Simulation summary

optB88-vdW//r2SCAN+rVV10 gives the reaction Ru(tmm)(CO)3 → Ru(tmm)(CO)2* + CO (Ru(tmm)(CO)3 = tricarbonyl(trimethylenemethane)ruthenium) at a full inhibitor layer of aniline (bound by aniline + OH* → C6H6N* + H2O; 2.3 per nm²) on hydroxylated monoclinic ZrO2(-111), with 4.5 bridging OH per nm² (1.33 nm² cell) (remark: not checked against measurements) an E_TS − E(separated reactants) of 1.03 eV, an E_a from the adsorbed state of 2.02 eV, a ΔE‡ shift of the TS level by the inhibitor (inhibited − uninhibited, best site on each) of 0.40 eV and a final-state energy with products adsorbed, relative to reactants at infinite separation of 0.70 eV.